Simulation summary

Calculations on ordered Si₀.₅Ge₀.₅ [#156] (+1% uniaxial strain along [0001]) with PET-OMAD-S (machine-learned potential) yield a cell volume per atom of 21.4 Å³/atom. With LDA, we obtain for MnFePt₂Ni₄ [#47] an electronic DOS in a window of about ±0.2 eV centered on the Fermi energy of 0.991 states/eV per atom, an electron spin polarization in an energy window around E_F of -9.20 % and a largest single-site spin moment (m_max) of 3.134 μB. Calculations on TiPdNi2Si4 [Pm] with GGA-PBEsol yield a density of 6.035 g cm⁻³, an average nearest-neighbor distance of 2.373 Å, an a of 5.702 Å, a lattice parameter b of 2.939 Å, a unit cell dimension c of 6.306 Å and a β (conventional cell) of 90.83 degrees. With r²SCAN, we obtain for YSc₅N₆ [#47] a largest N–ligand distance in the first coordination shell of 2.368 Å.